Computed values

| Compound | Space group | System | Theory | Remark | Formation energy [eV] |
|---|---|---|---|---|---|
| MgNiIn5 | P4/mmm | neutral In vacancy (11-fold site), 28-atom cell, from the pure elements | DFT-r2SCAN | - | 0.2 |
| Ta2Sn3S2Se8 | P3m1 | neutral Se vacancy (site 6 of 8), 45-atom cell, from the pure elements | r²SCAN+D3(BJ) | - | 1.6 |
| ordered AlP<sub>0.6</sub>Sb<sub>0.4</sub> | Imm2 | neutral aluminum antisite on the phosphorus site (Al<sub>P</sub>) (site 2 of 2), 50-atom cell, μ<sub>i</sub> = μ<sub>i</sub>(pure element) | AM05 | doubtful: it includes the strain energy of another functional's geometry | 3.7 |
| Ga<sub>4</sub>V<sub>2</sub>Sc | I4/mmm | neutral gallium monovacancy (v<sub>Ga</sub>), 28-atom cell, μ<sub>i</sub> = μ<sub>i</sub>(pure element) | DFT-HSE06 | doubtful: it includes the strain energy of another functional's geometry | 2.6 |
| ordered V<sub>3</sub>W<sub>0.5</sub>Mo<sub>0.5</sub> | Amm2 | neutral vanadium monovacancy (v<sub>V</sub>) (site 2 of 4), 32-atom cell, μ<sub>i</sub> = μ<sub>i</sub>(pure element) | r²SCAN+SOC | doubtful: it includes the strain energy of another functional's geometry | 3.3 |
| SrNi4SbAs2 | P4/mmm | neutral As-on-Ni antisite, 32-atom cell, from the pure elements | MACE-MPA-0 (machine-learned potential) | - | 1.1 |
| SrVP2O8 | C2/m | neutral O vacancy (site 3 of 3), 48-atom cell, from the pure elements | DFT-HSE06 | doubtful: it includes the strain energy of another functional's geometry | 4.6 |
| ordered Hf<sub>0.5</sub>Zr<sub>0.5</sub>Ir<sub>2</sub>Zn | P4/mmm | neutral hafnium antisite on the zirconium site (Hf<sub>Zr</sub>), 32-atom cell, μ<sub>i</sub> = μ<sub>i</sub>(pure element) | r²SCAN+SOC | - | -0.3 |